Computed values

Calculations on random substitution of copper by tantalum in Cu (space group Fm-3m, #225) (2.9 for every 100 atomic sites of the perfect crystal) with GGA-PBEsol yield a typical nearest-neighbor distance d(Ta–Ta) of 3.97 Å, a typical interatomic distance from tantalum to the closest copper atom of 2.57 Å and a typical nearest-neighbor distance d(Cu–Cu) of 2.50 Å.